crystal & system & theory & remark & reaction energy, ΔE [eV] \\
\hline
O-vacancy defect close to the Al$_2$O$_3$ (amorphous)/ZnO(11-20) heterointerface & 2.3 Å into the ZnO from interface 1, total charge 0, reaction: the O vacancy + H2 → 2 H on its cations & r2SCAN+rVV10 & one path at one site in one model; not checked against measurements & -1.12 \\
a Ga dangling bond (backed by three N) near the interface of Al2O3 on Al0.25Ga0.75N(0001) & 0.9 Å into the Al0.25Ga0.75N from interface 1, the Ga face, (0001), of Al0.25Ga0.75N against Al2O3, total charge 0, reaction: among the atoms of Ga-F + H2O, a step that breaks Ga-F, O-Al, Al-F and O-H and forms O-H, Al-O and Al-F & HSE06 & one path at one site in one model; the reactants have a lower arrangement; not checked against measurements & -0.22 \\
silicon dangling bond backed by one germanium, one oxygen and one silicon atom near the interface of HfO$_2$/SiO$_2$ on Si$_{0.5}$Ge$_{0.5}$(001) strained to the silicon lattice & 0.4 Å into the Si0.5Ge0.5 from interface 4, the lower (001) face of Si0.5Ge0.5 against SiO2, total charge 0, reaction: Si• + H2O → Si-OH + H & r²SCAN & one path at one site in one model; the released atom ends up bonded, not free; not checked against measurements & -0.23 \\
a regular Ga-O bond near the interface of Al2O3 on GaN(0001) & 0.1 Å into the amorphous Al2O3 from interface 1, the Ga face, (0001), of GaN against Al2O3, total charge 0, reaction: among the atoms of Ga-O + HF, a step that breaks Ga-O, Al-F, O-H and Al-F and forms Ga-F, O-H, O-Al and O-Al & r2SCAN+rVV10 & one path at one site in one model; not checked against measurements & 1.34 \\